DFT (r2SCAN) gives a nickel substitutional on copper (NiCu) in LaCuO2 [P6_3/mmc, no. 194] (1 out of 8) a length of lattice vector a of 3.848 Å, a lattice parameter c of 11.27 Å, an average distance from the dopant site to its 2 nearest neighbors of 1.771 Å and a relative change in volume per atom of -0.073 %.

DFT (r2SCAN) gives a neutral silver-on-lanthanum antisite (AgLa) (14-fold site) in La5Ag2In [I4/mcm, no. 140] (32-atom host supercell, chemical potentials taken from the elemental phases) a ΔEf of 0.10 eV.

vdW-DF2 gives a platinum substitutional on tantalum (PtTa) in A15 Ta3Au (1 out of 24) (remark: doubtful: it includes the strain energy of another functional's geometry) a substitution energy E_sub of -0.72 eV.

DFT (r2SCAN) gives CsRb2Ag3Sb2 [R-3m, no. 166] an elastic tensor component C33 of 34.16 GPa, an elastic tensor component C44 of 12.53 GPa, a ν (Hill average) of 0.289, a polycrystalline longitudinal elastic wave velocity vl of 2.491 km/s, a transverse wave speed cT in a polycrystalline solid of 1.358 km/s and a Debye temperature from elastic constants of 137.9 K.

DFT (LDA) gives a (100)-oriented surface of MoGeSi [P4/nmm, no. 129] (5.1 Å thick) an electron work function of 4.83 eV.

DFT-PBEsol gives a nitrogen substitutional on germanium (NGe) (site 2 of 7) in SnGe11 [R3, no. 146] (1 out of 44) a density of states N(E) averaged over approximately EF ± 0.4 eV of 0.128 states/eV per atom.

hybrid DFT (HSE06) predicts that a (100)-oriented surface of SrAuZn3 [I4mm, no. 107] (8.5 Å thick) has a density of states N(E) averaged over approximately EF ± 0.2 eV of 0.455 states/eV per atom.

DFT-PBEsol predicts that a (11-20)-oriented surface of ScInS2 [R-3m, no. 166] (5.5 Å thick) has an ionization potential (IP) of 4.30 eV.

DFT-PBEsol gives YHfTiRh3 [I4/mmm, no. 139] a volume of 16.9 Å³/atom.

DFT (r2SCAN) predicts that Mn4FeGe3 [P-31m, no. 162] has a length of lattice vector a of 7.197 Å and a lattice parameter c of 4.952 Å.

r²SCAN+D4 gives an antimony substitutional on polonium (SbPo) in Cs2PoCl2Br4 [I4/mmm, no. 139] (1 out of 4) a net magnetic moment of the simulation cell (spin only) of 1 Bohr magnetons and a largest atomic spin magnetic moment of 0.185 Bohr magnetons.

DFT-PBEsol gives a (11-20)-oriented surface of AuSb [R-3m, no. 166] (4.1 Å thick) a calculated bandgap of 0.00 eV.